r2SCAN run on orthorhombic AlCr4B6 (Cmmm) finished: 44 component of the elastic stiffness tensor in Voigt notation = 175 GPa, 55 component of the elastic stiffness tensor in Voigt notation = 194 GPa, 66 component of the elastic stiffness tensor in Voigt notation = 189 GPa
r²SCAN+U run on triclinic lithium nickel borate (P-1) finished: hole effective mass m_h* at 9° to the [10−1] axis = 2.8 m₀, hole effective mass at 22° from the normal to the ac plane = 3.9 m₀, hole effective mass m_h* at 12° to the [1−11] axis = 25 m₀
r2SCAN run on Rh5Cu (Cm) finished: ΔE_f = 0.07 eV per atom
r²SCAN+U run on monoclinic NiAgCaF6 (C2/c) finished: 11 component of the elastic stiffness tensor in Voigt notation = 122 GPa, 12 component of the elastic stiffness tensor in Voigt notation = 73.3 GPa, 13 component of the elastic stiffness tensor in Voigt notation = 59.0 GPa, 22 component of the elastic stiffness tensor in Voigt notation = 114 GPa, 23 component of the elastic stiffness tensor in Voigt notation = 54.2 GPa, 33 component of the elastic stiffness tensor in Voigt notation = 61.8 GPa